InAu2Mg3 (space group P4/mmm, no. 123) by OFR2 → formation energy from the elements -0.42 eV per atom
Al2FeMn (space group P4/mmm, no. 123) by GGA-PBEsol → formation energy from the elements -0.30 eV per atom
Cu2RuBr6 (space group R-3) by rVV10 → formation energy from the elements -0.56 eV per atom
Au2ZrMg (space group P63/mmc, no. 194) by HSE (remark: doubtful: it includes the strain energy of another functional's geometry) → formation energy from the elements -0.57 eV per atom
CaLa2SnN (space group P4/mmm) by GGA-PBEsol → formation energy from the elements -1.06 eV per atom
Mo2O3 (space group R-3c) by r²SCAN → formation energy from the elements -1.87 eV per atom
V4As2CN (space group P-3m1, no. 164) by N12 → formation energy from the elements -0.74 eV per atom
Bi2GeO5 (space group Cmc21) by r²SCAN → formation energy from the elements -1.53 eV per atom
HgCdBeSe3 (space group P3m1, no. 156) by LDA → formation energy from the elements -0.42 eV per atom
Mg2SnNa2Te4 (space group C2/m, no. 12) by GGA-PBEsol → formation energy from the elements -0.69 eV per atom
AuLiZn6Pt4 (space group I4/mmm, no. 139) by AM05 (remark: doubtful: it includes the strain energy of another functional's geometry) → formation energy from the elements -0.48 eV per atom
CuRh2W (space group Pmmm, no. 47) by r²SCAN → formation energy from the elements -0.14 eV per atom